Simulation summary

Within r2SCAN meta-GGA, Ag5Au4Sb (P-1) is found to have a C11 of 156 GPa, a C12 of 92.1 GPa, a C13 of 97.7 GPa, a C22 of 140 GPa, a C23 of 99.4 GPa and a C33 of 140 GPa.
Within r2SCAN meta-GGA, Ca6Ir7Al16 (Fm-3m) is found to have a C11 of 217 GPa, a C12 of 78.1 GPa and a C44 of 82.1 GPa.
BaSn2F10 (C2/c) was studied in r2SCAN meta-GGA, where its C44 equals 17.4 GPa, its C55 equals 21.7 GPa, its C66 equals 21.2 GPa, its C15 equals 2.5 GPa, its C25 equals 3.5 GPa and its C35 equals 4.0 GPa.
Within r2SCAN meta-GGA, Ba4Ga3Ge (Pmm2) is found to have a C44 of 14.4 GPa, a C55 of 12.3 GPa and a C66 of 25.2 GPa.
Within r2SCAN meta-GGA, IrVO5 (C2/c) is found to have a C44 of 37.7 GPa, a C55 of 114 GPa, a C66 of 28.0 GPa, a C15 of 29.1 GPa, a C25 of 0.3 GPa and a C35 of -81.2 GPa.
Within r2SCAN meta-GGA, CrTi4N5 (I4/mmm) is found to have a C11 of 546 GPa, a C12 of 185 GPa, a C13 of 125 GPa, a C33 of 624 GPa, a C44 of 170 GPa and a C66 of 230 GPa.
Within r2SCAN meta-GGA, Mg8Pt (I4/mmm) is found to have a C11 of 68.1 GPa, a C12 of 31.1 GPa, a C13 of 50.2 GPa, a C33 of 59.0 GPa, a C44 of 54.4 GPa and a C66 of 39.8 GPa.
Ca3Ni2Zn2As4 (P-3m1) was studied in r2SCAN meta-GGA, where its C11 equals 155 GPa, its C12 equals 57.0 GPa, its C13 equals 39.0 GPa, its C33 equals 104 GPa, its C44 equals 33.4 GPa and its C14 equals -3.4 GPa.
Ba5Ge2N6 (C2/c) was studied in r2SCAN meta-GGA, where its C46 equals -8.3 GPa.
La2IrPd (Amm2) was studied in r2SCAN meta-GGA, where its C11 equals 108 GPa, its C12 equals 78.4 GPa, its C13 equals 82.2 GPa, its C22 equals 114 GPa, its C23 equals 54.8 GPa and its C33 equals 111 GPa.
Within r2SCAN+rVV10, TaSe2S (Cmcm) is found to have a C11 of 176 GPa, a C12 of 9.7 GPa, a C13 of 34.5 GPa, a C22 of 47.0 GPa, a C23 of 25.4 GPa and a C33 of 126 GPa.
Within r2SCAN meta-GGA, NaCu4As2 (R-3m) is found to have a C11 of 149 GPa, a C12 of 86.7 GPa, a C13 of 25.8 GPa, a C33 of 65.3 GPa, a C44 of 16.9 GPa and a C14 of 14.0 GPa.
Zr2TiIr2In3 (Amm2) was studied in r2SCAN meta-GGA, where its C44 equals 55.3 GPa, its C55 equals 77.3 GPa and its C66 equals 76.0 GPa.
V8GaC4 (C2/m) was studied in r2SCAN meta-GGA, where its C46 equals 19.6 GPa.
Within r2SCAN meta-GGA, BaPdPtAl5 (Imm2) is found to have a C11 of 154 GPa, a C12 of 54.5 GPa, a C13 of 29.3 GPa, a C22 of 163 GPa, a C23 of 45.3 GPa and a C33 of 110 GPa.
Within r2SCAN meta-GGA, Nb13In2 (P-1) is found to have a C45 of -1.2 GPa, a C46 of -3.2 GPa and a C56 of -4.7 GPa.